- AlFe in Imma, biaxial ε∥ = +2%, (001) plane: GGA-PBEsol minimum optical phonon frequency ω_min at the Γ point (imaginary modes negative) 162.8 cm-1
- Pd7Fe in Fm-3m: GGA-PBEsol minimum optical phonon frequency ω_min at the Γ point (imaginary modes negative) 72.22 cm-1
- K2CdBr2Cl2 in C2/m: r²SCAN minimum optical phonon frequency ω_min at the Γ point (imaginary modes negative) 51.99 cm-1
- C54 Al2Ru, biaxial ε∥ = -0.5%, (100) plane: r²SCAN minimum optical phonon frequency ω_min at the Γ point (imaginary modes negative) 132.0 cm-1
- SiI4 in I-42m: rev-vdW-DF2 minimum optical phonon frequency ω_min at the Γ point (imaginary modes negative) 30.74 cm-1
- ScY2Al in P4/mmm: PET-MAD-S 1.6 (machine-learned potential) (remark: doubtful: it relaxed to a cell whose proportions differ from the given one's by over 8%) minimum optical phonon frequency ω_min at the Γ point (imaginary modes negative) 108.5 cm-1
- tiemannite (HgSe), biaxial ε∥ = -2%, (111) plane: r²SCAN minimum optical phonon frequency ω_min at the Γ point (imaginary modes negative) 120.6 cm-1
- SrAgIn2 in R3m: PET-OMAD-S (machine-learned potential) minimum optical phonon frequency ω_min at the Γ point (imaginary modes negative) 63.77 cm-1